1. free pair of neutral sodium and chromium atoms, energetically lowest electronic state obtained: scalar-relativistic r2SCAN ε_HOMO(R = 1 Å) -2.71 eV, ε_HOMO(R = 1.1 Å) -2.01 eV, ε_HOMO(R = 1.2 Å) -2.57 eV, ε_HOMO(R = 1.3 Å) -2.88 eV, ε_HOMO(R = 1.4 Å) -3.28 eV, ε_HOMO(R = 1.5 Å) -3.64 eV